DFT results

## amorphous InGaZnO4 (cooled at 3 K/ps), O atom (bonded to 2 In and 2 Zn; 3.53 Å from the defect) at an O vacancy holding two H (charge +2; as one H on metal and a hydroxyl; the missing O was bonded to 1 In, 1 Ga and 1 Zn; nearest metals In at 2.0 Å, Ga at 2.0 Å, Zn at 2.5 Å, Zn at 2.9 Å and Ga at 2.9 Å)
LAK on r2SCAN geometries results
remark: such values missed their lab check; a learned potential made the glass
oxygen-17 quadrupolar coupling C_Q: 2.38 MHz

## amorphous SiO₂ film surface with an areal OH density of 4.1/nm², reaction O-[C3H9Si]* + AlMe2(OiPr) → O-AlMe(OiPr)* + [C3H9Si]Me (AlMe2(OiPr) = isopropoxodimethylaluminium) at a full inhibitor layer of (dimethylamino)trimethylsilane (bound by SiMe3(NMe2) + H* → SiC3H9* + C2H7N; 2.8 per nm²), in-plane cell area 1.45 nm², pressure of the gas 10 Pa
transition-state theory on HSE06-D3(BJ)//r2SCAN+rVV10 results
remark: not checked against measurements; one patch of a glass that a learned potential made; the slab has a lower form; with estimated vibrations
log10 of the net rate per site in s⁻¹ at 150 °C, ignoring competing reactions: -17.4
log10 of the net rate per site in s⁻¹ at 250 °C, ignoring competing reactions: -14.9
log10 of the net rate per site in s⁻¹ at 350 °C, ignoring competing reactions: -13.2